Calculated properties

r2SCAN-L run on MgScAu₂ (Fm3̄m, cubic) finished: DOS near E_F (about ±0.2 eV) = 0.531 states/eV per atom, ⟨v_F⟩ = 7.044 10⁵ m/s